Computed values

Ir2Si (Pnma), V in dilute solid solution
functional: r2SCAN meta-GGA
heat of solution of V: -1.55 eV
heat of solution of V at saturation: 0.66 eV
change of volume by one atom of V: 1.1 Å³

Cu3Sn (P63/mmc), V in dilute solid solution
functional: r2SCAN meta-GGA
heat of solution of V: 0.50 eV
heat of solution of V at saturation: 0.76 eV
change of volume by one atom of V: 4.5 Å³
binding energy of V with a vacancy: -0.01 eV

ordered Hf0.5Zr1.5N (P-3m1), V in dilute solid solution
functional: r2SCAN meta-GGA
heat of solution of V: 0.98 eV
heat of solution of V at saturation: 1.12 eV
change of volume by one atom of V: -5.0 Å³

ScZr5N6 (C2/m), dilute V solute
functional: r2SCAN meta-GGA
heat of solution of V: -1.33 eV
heat of solution of V at saturation: 0.35 eV
change of volume by one atom of V: -4.2 Å³

Nb4GaC2 (Cmcm), dilute V solute
functional: r2SCAN meta-GGA
heat of solution of V: -0.35 eV
heat of solution of V at saturation: 0.10 eV
change of volume by one atom of V: -4.1 Å³

alpha-Ta5Si3 (I4/mcm), V in dilute solid solution
functional: DFT (PBEsol)
heat of solution of V: -0.99 eV
heat of solution of V at saturation: 0.19 eV
change of volume by one atom of V: -5.0 Å³